Simulation summary

[a mean-field microkinetic model on rev-vdW-DF2 (worse than guessing on published processes)] Mo thermal ALD on Mo(110) with Mo(CH2CHCHCH2)3 as the precursor and N2O as the co-reactant, doses: 10 Pa for 2 s then 100 Pa for 10 s, with 5 s purges (remark: this model missed its lab check; depends on steps whose barriers are unknown; the precursor already loosens a ligand as it lands; the model has no sink for the precursor's carbon, so any that stays limits growth; saturation is unsure, as dense layers rebuild the surface; no growth of Mo, with solid MoO2 favoured; that may be false, as this functional puts deposition too far uphill): net growth per cycle (GPC) of Mo at 200 °C = 0.00 atoms/nm², net growth per cycle (GPC) of Mo at 300 °C = 0.00 atoms/nm²